Computed values

| Formula | Space group | Case | Functional | Remark | net spin within the atom's Voronoi cell [electrons] |
|---|---|---|---|---|---|
| HfO2 | Pca21 | Mg on Hf's site next to Ta on Hf's site, charge -2, spin 1/2, about C1 symmetry, nucleus: Hf with 7 O at 1.98 to 2.27 Å, 3.88 Å from the atom with the most spin | r2SCAN on HSE06 geometries | the electron may be partly the host's own | 0.006 |